DFT results

## a free-standing (011) film of 8 cation layers cut from polar orthorhombic (Pca21) ZrO2, polar axis c, at -3% biaxial strain, bare, faces named by its polarization as cut
r²SCAN+rVV10 results
remark: not checked against measurements; the film left that phase as it relaxed, and what it became depends on the search
mean Bader charge of the cations in cation layer 7 from the face the polarization points toward: 2.65 e
mean Bader charge of the cations in cation layer 8 from the face the polarization points toward: 2.62 e

## a free-standing (001) film of 8 cation layers cut from polar orthorhombic (Pca21) Hf0.5Zr0.5O2, polar axis c, Hf and Zr in alternate planes, with 2 H2O taken up on each face and 1 × (H⁺ taken off on the positive face and H⁺ added on the negative face) per 26 Å² cell
r²SCAN+rVV10 results
remark: not checked against measurements
mean Bader charge of the cations in cation layer 7 from the face the polarization points toward: 2.67 e
mean Bader charge of the cations in cation layer 8 from the face the polarization points toward: 2.68 e

## free-standing (101) slab of polar orthorhombic (Pca21) HfO2 with 8 cation layers, polar axis c, at -1.5% biaxial strain, with 1 × (OH⁻ added on the positive face and H⁺ added on the negative face) per 35 Å² cell
r²SCAN+rVV10 results
remark: not checked against measurements
mean Bader charge of the cations in cation layer 7 from the face the polarization points toward: 2.65 e
mean Bader charge of the cations in cation layer 8 from the face the polarization points toward: 2.59 e